{"formula": "Ni₂PdPtFe₂(101)", "sg": "P4/mmm", "case": "10.2 Å slab", "xc": "r²SCAN+rVV10", "E_vac − EF [eV]": 4.59}
{"formula": "Al₃Pd₂RhHf₃(101̄0)", "sg": "P6̄2m", "case": "12.4 Å slab", "xc": "DFT-r2SCAN", "E_vac − EF [eV]": 3.95}
{"formula": "Ir₂LaGeP(100)", "sg": "P4/nmm", "case": "8.3 Å slab", "xc": "DFT-HSE06", "E_vac − EF [eV]": 3.92}
{"formula": "Sc4HfRu", "sg": "P4/mmm", "case": "(110) surface, 6.8 Å film", "xc": "MS-B86bl", "E_vac − EF [eV]": 3.33}
{"formula": "orthorhombic nickel monogermanide(110)", "case": "7.2 Å slab", "xc": "BEEF-vdW", "E_vac − EF [eV]": 4.65}
{"formula": "NbZrHf₂N₃(112̄0)", "sg": "R3m", "case": "6.3 Å slab", "xc": "DFT (LDA)", "E_vac − EF [eV]": 3.08}
{"formula": "SnAgY", "case": "(101̄0)-oriented film, ~8 Å thick", "xc": "vdW-DF-C09", "E_vac − EF [eV]": 4.39}
{"formula": "AlAu₈(100)", "sg": "C2/m", "case": "8.8 Å slab", "xc": "DFT-r2SCAN", "E_vac − EF [eV]": 4.91}
{"formula": "AgPdSc(010)", "sg": "Cmcm", "case": "13.7 Å slab", "xc": "r²SCAN+SOC", "E_vac − EF [eV]": 4.13}
{"formula": "AuPd₄Sc₅(101)", "sg": "P4/mmm", "case": "12.8 Å slab", "xc": "DFT-PBEsol", "E_vac − EF [eV]": 3.80}
{"formula": "OsAl", "case": "(110) film, about 11 Å thick, with Ir for the outermost Os", "xc": "WC", "E_vac − EF [eV]": 5.03}
{"formula": "Al₄AgYGe₂(112̄0)", "sg": "R3̄m", "case": "10.5 Å slab", "xc": "HISS", "E_vac − EF [eV]": 4.37}
{"formula": "In₃Hf₅", "case": "(110)-oriented film, film thickness ~11 Å, {100}-oriented with respect to the parent cubic axes", "xc": "DFT-HSE06", "E_vac − EF [eV]": 3.97}
{"formula": "PtIr₂", "case": "(010)-oriented film, ≈12 Å thick, Ir → Rh substitution at the outermost Ir sites", "xc": "HSEsol", "E_vac − EF [eV]": 5.58}
{"formula": "BiSc₂O(001)", "sg": "P4/nmm", "case": "8.3 Å slab", "xc": "mBEEF", "E_vac − EF [eV]": 3.33}
{"formula": "Ga₂Y₄O(100)", "sg": "I4/mmm", "case": "4.5 Å slab", "xc": "DFT-PBEsol", "remark": "doubtful: the cells may differ in a second way, such as a distortion that only some of them made, so their differences needn't come from the stated change", "E_vac − EF [eV]": 2.72}
{"formula": "NaCl-type neptunium monoselenide(110)", "case": "6.0 Å slab", "xc": "DFT (LDA)", "E_vac − EF [eV]": 3.11}
{"formula": "PtAu3In2", "sg": "C2/m", "case": "(100) surface, 19.0 Å film", "xc": "DFT-HSE06", "E_vac − EF [eV]": 4.42}
{"formula": "Zn₂Cu₃Mg(101̄0)", "sg": "P6₃/mmc", "case": "7.2 Å slab", "xc": "DFT-HSE06", "E_vac − EF [eV]": 4.29}
{"formula": "Hf3Sb", "sg": "I-4", "case": "(110) surface, 15.7 Å film", "xc": "TM", "E_vac − EF [eV]": 3.63}
{"formula": "Co₆Nb₆Ta(101̄1)", "sg": "R3̄m", "case": "4.2 Å slab", "xc": "MS-PBEl", "remark": "doubtful", "E_vac − EF [eV]": 3.94}
{"formula": "Ni₅Cr(110)", "sg": "P4/mmm", "case": "8.6 Å slab", "xc": "DFT-PBEsol", "remark": "doubtful", "E_vac − EF [eV]": 4.91}
{"formula": "Hf2In5", "case": "(100) film, about 10 Å thick", "xc": "DFT-PBEsol", "E_vac − EF [eV]": 3.84}
{"formula": "Sn₂NiPd(101̄0)", "sg": "P3̄m1", "case": "3.5 Å slab", "xc": "BEEF-vdW", "remark": "doubtful", "E_vac − EF [eV]": 4.57}
{"formula": "Zn₂ZrSc(110)", "sg": "P4/mmm", "case": "9.2 Å slab", "xc": "BLYP", "E_vac − EF [eV]": 2.73}
{"formula": "MoIr", "case": "(110) film, about 10 Å thick ({100} on the underlying cubic axes), with Rh for the outermost Ir", "xc": "DFT-PBEsol", "E_vac − EF [eV]": 4.50}
{"formula": "Heusler GaCo₂Ta(110)", "case": "8.3 Å slab", "xc": "DFT-PBEsol", "E_vac − EF [eV]": 4.67}
{"formula": "Zr₃Hf₂ScN₆(010)", "sg": "C2/m", "case": "4.8 Å slab", "xc": "DFT-HSE06", "E_vac − EF [eV]": 3.18}
{"formula": "Bi₂Zn₂Ba(100)", "sg": "I4/mmm", "case": "7.5 Å slab", "xc": "SOGGA", "E_vac − EF [eV]": 3.48}
{"formula": "Pt₂TaMg(110)", "sg": "P4/mmm", "case": "6.1 Å slab", "xc": "DFT-HSE06", "E_vac − EF [eV]": 4.35}
{"formula": "Rh₅Ge₃(100)", "sg": "Pbam", "case": "8.1 Å slab", "xc": "DFT-r2SCAN", "E_vac − EF [eV]": 4.52}
{"formula": "Cu₄Y₃Si₂(001)", "sg": "C2/m", "case": "15.3 Å slab", "xc": "DFT-PBEsol", "remark": "doubtful: the cells may differ in a second way, such as a distortion that only some of them made, so their differences needn't come from the stated change", "E_vac − EF [eV]": 3.09}